DFT results

[r2SCAN+rVV10] a-Al2O3 functionalized with OH at 7.2 groups/nm², surface O atom (bonded to 2 Al; 2.2 Å below the adsorbate-free surface's top heavy atom) beside reacted CF2 (turned into CH2F2O (with H2O from the slab, with no bond to the surface)), θ = 0.90 nm⁻² (remark: one small patch, and a learned potential made the glass; the surface is metastable, as it has a lower form; other products may be lower): shortest O–Al bond = 1.73 angstrom, longest O–Al bond length = 1.74 angstrom